Simulation summary

At the DFT (PBEsol) level, the Te$_\text{Ta}$ defect in trirutile NiTa$_{2}$O$_{6}$ (1 out of 8) (remark: doubtful: the moment doesn't fit the electron count, so bands are partly filled on this k-mesh) shows a computed widest gap in the density of states around E$_{F}$ of 0.448 eV and a computed occupied-unoccupied gap of 0.000 eV.
At the HSE06 hybrid DFT level, the V$_\text{Cd}^{×}$ defect in a sheet of CdMn$_{2}$Br$_{6}$ (supercell of 36 atoms) shows a computed widest gap in the density of states around E$_{F}$ of 3.541 eV, a total spin magnetic moment of the cell of 38 Bohr magnetons and a largest atomic spin magnetic moment of 4.590 Bohr magnetons.
According to r²SCAN+D3(BJ)-ATM+SOC, SrCu2Al3 (Cmcm) has a density of states within about 0.4 eV of the Fermi energy of 0.214 states/eV per atom.
At the r2SCAN meta-GGA level, the (10$\bar{1}$0) surface plane of Rh$_{2}$NiIn$_{3}$ (No. 164) (3.9-Å-thick slab) shows a surface energy γ of 1.30 J m⁻².
At the rVV10 level, the N$_\text{Se}$ defect (next to 1 Pt and 2 Sn) in VSn$_{2}$PtSe$_{8}$ (No. 10) (1 out of 16) shows a density of states within about 0.4 eV of the Fermi energy of 0.396 states/eV per atom, a degree of spin polarisation around E$_{F}$ of 33.42 %, a total spin magnetic moment of the cell of 1.451 Bohr magnetons and a largest atomic spin magnetic moment of 1.119 Bohr magnetons.
According to r²SCAN+SOC, Ti$_{2}$MoCu (No. 123) (remark: doubtful: it includes the strain energy of another functional's geometry) has a formation energy from the elements of -0.14 eV per atom.
According to DFT (PBEsol), the (10$\bar{1}$0) surface plane of TaCrGe (No. 189) (11.6-Å-thick slab) has an average nearest-neighbor distance ⟨d$_{NN}$⟩ of 2.491 Å, a vertical distance between the film's topmost and bottommost nuclei of 10.17 Å and a shortest interatomic distance of 2.363 Å.
According to r2SCAN meta-GGA, a neutral Fe vacancy in TaFePt2 (I4/mmm) (36-atom cell) has a density of states within about 0.4 eV of the Fermi energy of 0.476 states/eV per atom, a degree of spin polarisation around E$_{F}$ of -42.37 %, a total spin magnetic moment of the cell of 20.95 Bohr magnetons and a largest atomic spin magnetic moment of 2.899 Bohr magnetons.
At the r2SCAN meta-GGA level, the (11$\bar{2}$0) surface plane of CaAuAs (No. 186) (11.0-Å-thick slab) shows a computed energy band gap of 0.73 eV.
At the DFT (PBEsol) level, the (100) surface plane of Co$_{2}$Ni$_{8}$Zn (No. 12) (12.2-Å-thick slab) shows an E$_{vac}$ − E$_{F}$ of 4.55 eV.
At the r2SCAN meta-GGA level, the (100) surface of CaNi2P4 (Fddd) (5.1 Å film) shows an average nearest-neighbor distance ⟨d$_{NN}$⟩ of 2.252 Å, a vertical distance between the film's topmost and bottommost nuclei of 4.407 Å and a shortest interatomic distance of 2.113 Å.
At the PET-OMat-S (machine-learned potential) level, TiMn3Co4 (Im-3m) shows a formation energy from the elements of -0.21 eV per atom.
At the HSE06 hybrid DFT level, the Li$_\text{Ag}$ defect in AgAlS$_{2}$ (No. 156) (1 out of 9) shows an energy of substitution of -1.95 eV.
According to DFT (PBEsol), the Ti$_\text{Zr}$ defect in ordered Hf$_{0.5}$Zr$_{0.5}$Ir$_{3}$ (No. 123) (1 out of 4) has an energy of substitution of 0.15 eV.
At the TASK level, SrSbS$_{2}$I (No. 11) shows a harmonic mean of the directional hole effective masses of 0.762 m_0.
At the HSE06 hybrid DFT level, the C$_\text{i}^{×}$ defect in Mg$_{4}$IrCu (No. 123) (supercell of 24 atoms) shows a density of states within about 0.4 eV of the Fermi energy of 0.224 states/eV per atom.